DFT results

crystal & symmetry & case & method & remark & result \\
\hline
SiO2 & P41212 & α-cristobalite structure, in shear on (011) along [100], other stresses relaxed & r²SCAN & - & normal strain εn across the shear plane at γ = 42% -7.7 %; normal strain εn across the shear plane at γ = 45.5% -8.7 %; normal strain εn across the shear plane at γ = 47.2% -9.1 % \\
RuSi (ruthenium silicide) & No. 221 & sheared along [100] on (001), cell otherwise free to relax & r²SCAN & past the first instability in r2SCAN & normal strain εn across the shear plane at γ = 35% 8.3 % \\
Fe & No. 229 & sheared along [-1-11] on (123), cell otherwise free to relax & PBEsol & - & normal strain εn across the shear plane at γ = 1.4% 0.1 %; normal strain εn across the shear plane at γ = 3.5% 0.4 %; normal strain εn across the shear plane at γ = 7% 1.0 %; normal strain εn across the shear plane at γ = 10.5% 1.6 %; normal strain εn across the shear plane at γ = 14% 2.4 %; normal strain εn across the shear plane at γ = 17.5% 3.1 % \\
CdS (cadmium sulfide) & No. 186 & wurtzite phase, under pure shear stress on the (0001) plane in the [1-100] direction & r²SCAN & - & normal strain εn across the shear plane at γ = 21% -0.2 %; normal strain εn across the shear plane at γ = 24.5% -0.5 %; normal strain εn across the shear plane at γ = 28% -0.8 %; normal strain εn across the shear plane at γ = 31.5% -1.2 %; normal strain εn across the shear plane at γ = 35% -1.4 % \\
TaSi2 (tantalum silicide) & No. 180 & C40 structure, (0001)[-12-10] shear, all other stress components relaxed & r²SCAN & - & normal strain εn across the shear plane at γ = 20% 2.2 %; normal strain εn across the shear plane at γ = 20.5% 2.3 %; normal strain εn across the shear plane at γ = 21% 2.4 %; normal strain εn across the shear plane at γ = 21.4% 2.5 %; normal strain εn across the shear plane at γ = 21.9% 2.4 %; normal strain εn across the shear plane at γ = 22.8% 1.7 % \\
Rh-Al compound RhAl & No. 221 & sheared along [001] on (110), cell otherwise free to relax & r²SCAN & - & normal strain εn across the shear plane at γ = 1.4% 0.0 %; normal strain εn across the shear plane at γ = 3.5% 0.2 %; normal strain εn across the shear plane at γ = 7% 0.7 %; normal strain εn across the shear plane at γ = 10.5% 1.4 %; normal strain εn across the shear plane at γ = 14% 2.5 %; normal strain εn across the shear plane at γ = 17.5% 3.6 % \\
GaAs (gallium arsenide) & No. 216 & ordered alloy formed by replacing 1 out of every 8 Ga atoms with Cd, neutral Ga7CdAs8 supercell, space group F-43m, (111)[11-2] shear, all other stress components relaxed & r²SCAN & - & normal strain εn across the shear plane at γ = 42% -1.7 %; normal strain εn across the shear plane at γ = 45.5% -2.0 % \\
BAs & F-43m & under a constant hydrostatic tension of 2 GPa, in shear on (111) along [11-2], other stresses relaxed, stress and strain counted from the hydrostatic state & r²SCAN & - & normal strain εn across the shear plane at γ = 1.4% 0.0 %; normal strain εn across the shear plane at γ = 3.5% 0.0 %; normal strain εn across the shear plane at γ = 7% 0.2 %; normal strain εn across the shear plane at γ = 10.5% 0.3 %; normal strain εn across the shear plane at γ = 14% 0.6 %; normal strain εn across the shear plane at γ = 17.5% 0.8 % \\
Ge3N4 & No. 176 & β-Si3N4-type phase, (0001)[-12-10] slip system, shear with all other strains free to relax & r²SCAN & - & normal strain εn across the shear plane at γ = 1.4% 0.0 %; normal strain εn across the shear plane at γ = 3.5% -0.1 %; normal strain εn across the shear plane at γ = 7% -0.3 %; normal strain εn across the shear plane at γ = 10.5% -0.5 %; normal strain εn across the shear plane at γ = 14% -0.9 %; normal strain εn across the shear plane at γ = 17.5% -1.4 % \\
Os & No. 194 & sheared along [2-1-10] on (0001), cell otherwise free to relax & r²SCAN & - & normal strain εn across the shear plane at γ = 1.4% 0.0 %; normal strain εn across the shear plane at γ = 3.5% 0.1 %; normal strain εn across the shear plane at γ = 7% 0.4 % \\
ScN (scandium nitride) & No. 225 & sheared along [1-10] on (110), cell otherwise free to relax & r²SCAN & - & normal strain εn across the shear plane at γ = 1.4% 0.0 %; normal strain εn across the shear plane at γ = 3.5% 0.1 % \\
CuI (copper iodide) & No. 216 & sheared along [11-2] on (111), cell otherwise free to relax & r²SCAN & - & normal strain εn across the shear plane at γ = 21% -0.6 %; normal strain εn across the shear plane at γ = 24.5% -0.8 %; normal strain εn across the shear plane at γ = 28% -1.2 %; normal strain εn across the shear plane at γ = 31.5% -1.5 %; normal strain εn across the shear plane at γ = 35% -1.9 %; normal strain εn across the shear plane at γ = 38.5% -2.3 % \\